At the DFT-r2SCAN level, Ti2CoPt2Si4 (space group P-3m1) shows a bulk modulus of 171 GPa.
At the MACE-MPA-0 (machine-learned potential) level, cubic Cu<sub>3</sub>BiTe<sub>4</sub> (space group P-43m) shows a bulk modulus of 42 GPa.
At the EAM (force field) level, orthorhombic PtNi<sub>2</sub>Cu<sub>3</sub> (space group Amm2) shows a bulk modulus of 162 GPa.
At the MACE-MPA-0 (machine-learned potential) level, tetragonal CaNi<sub>2</sub>GeSi (space group P4/nmm) shows a bulk modulus of 100 GPa.
At the DFT-PBEsol level, tetragonal BaScGeF (space group P4/nmm) shows a bulk modulus of 43 GPa.
At the MACE-MPA-0 (machine-learned potential) level, rhombohedral CaLa<sub>2</sub>GeO<sub>6</sub> (space group R-3) shows a bulk modulus of 113 GPa.
Measurements on PbO (phase not stated) find a bulk modulus of 23.1 GPa. At the DFT-PBEsol level, PbO (space group Fm-3m) shows a bulk modulus of 100 GPa.
At the DFT-PBEsol level, monoclinic CdSbS<sub>2</sub>Cl (space group C2/m) shows a bulk modulus of 38 GPa.